Simulation summary

We ran HSE06 on BaSr2MgSi2O8 (space group P-3m1, trigonal) (constrained to the BaCa2MgSi2O8 lattice) and found that its average nearest-neighbour interatomic distance is 1.821 angstrom and its average Sr-site bond length (4 nearest neighbors) is 2.612 angstrom. We ran r2SCAN on GeSi3 (space group P-4m2, tetragonal) (+1.5% equibiaxial strain in (001), other strain components zero) and found that its average nearest-neighbour interatomic distance is 2.393 angstrom, its minimum first-shell distance around Si is 2.385 angstrom and its longest Si–neighbour distance in the first coordination sphere is 2.418 angstrom. We ran r2SCAN on BeZn2CdSe4 (space group P-42m, tetragonal) (constrained to the BeZn2CdS4 lattice) and found that its average nearest-neighbour interatomic distance is 2.245 angstrom and its average Se-site bond length (4 nearest neighbors) is 2.336 angstrom. We ran r2SCAN on Zn3Al2S5Se (space group R3, rhombohedral) (-1.5% equibiaxial strain in (0001), other strain components zero) and found that its average nearest-neighbour interatomic distance is 2.289 angstrom, its minimum first-shell distance around S is 2.256 angstrom and its longest S–neighbour distance in the first coordination sphere is 2.368 angstrom.